formula & symmetry & functional & remark & result \\
\hline
monoclinic C₁₂H₁₀Mn₂N₄O₁₀ & P2₁/c & r²SCAN+rVV10 shifted to the HSE06 gap & - & n(0) 1.70; high-frequency relative permittivity 2.89; refractive index at 589 nm 1.73; optical anisotropy Δn in the long-wavelength limit 0.254; refractive-index anisotropy at 589 nm 0.278; constringence 25 \\
AgScSeS & Cm & r²SCAN shifted to the HSE06 gap & - & n(0) 2.86; high-frequency relative permittivity 8.16; refractive index at 589 nm 3.27; optical anisotropy Δn in the long-wavelength limit 0.098; refractive-index anisotropy at 589 nm 0.195; direct absorption edge (α = 1 μm⁻¹) 2.48 eV \\
monoclinic Mn₂Cs₃O₄ & P2₁/c & r²SCAN+U shifted to the HSE06 gap & - & n(0) 1.86; high-frequency relative permittivity 3.45; refractive index at 589 nm 1.91; optical anisotropy Δn in the long-wavelength limit 0.099; refractive-index anisotropy at 589 nm 0.120; direct absorption edge (α = 1 μm⁻¹) 3.20 eV \\
triclinic GeSbF₅ & P1 & r²SCAN+rVV10 shifted to the HSE06 gap & - & n(0) 1.69; high-frequency relative permittivity 2.87; refractive index at 589 nm 1.72; optical anisotropy Δn in the long-wavelength limit 0.075; refractive-index anisotropy at 589 nm 0.085; constringence 33 \\
monoclinic Ga₂LiNaSi₄O₁₂ & C2 & r²SCAN shifted to the HSE06 gap & - & n(0) 1.66; high-frequency relative permittivity 2.76; refractive index at 589 nm 1.68; optical anisotropy Δn in the long-wavelength limit 0.008; refractive-index anisotropy at 589 nm 0.008; constringence 75 \\
triclinic PuK₂Cl₆ & P1̄ & r²SCAN+rVV10 shifted to the HSE06 gap & - & n(0) 1.72; high-frequency relative permittivity 2.97; refractive index at 589 nm 1.76; optical anisotropy Δn in the long-wavelength limit 0.040; refractive-index anisotropy at 589 nm 0.050; constringence 26 \\
monoclinic NiI₂O₆ & P2₁ & r²SCAN shifted to the HSE06 gap & - & n(0) 2.01; high-frequency relative permittivity 4.04; refractive index at 589 nm 2.06; optical anisotropy Δn in the long-wavelength limit 0.192; refractive-index anisotropy at 589 nm 0.211; constringence 28 \\
Rb2TbNpO6 & Fm-3m & r²SCAN shifted to the HSE06 gap & 4f levels left out & n(0) 2.04; high-frequency relative permittivity 4.17; refractive index at 589 nm 2.12; constringence 17; direct absorption edge (α = 1 μm⁻¹) 3.89 eV; calculated blueshift of the absorption onset from the bandgap 0.82 eV \\